[r2SCAN+rVV10] C10H10N4OS [P-1, No. 2]: electrons per atom (filled shells, N 2p) = 3.1, band centre from the valence band top (filled shells, N 2p) = -5.68 eV, electrons per atom (filled shells, S 3p) = 4.4, band centre from the valence band top (filled shells, S 3p) = -1.80 eV
[r2SCAN+rVV10] C13H13N5O [P-1, No. 2]: electrons per atom (filled shells, C 2p) = 2.7, band centre from the valence band top (filled shells, C 2p) = -5.36 eV, electrons per atom (filled shells, H 1s) = 0.7, band centre from the valence band top (filled shells, H 1s) = -6.13 eV, electrons per atom (filled shells, O 2p) = 4.1, band centre from the valence band top (filled shells, O 2p) = -4.58 eV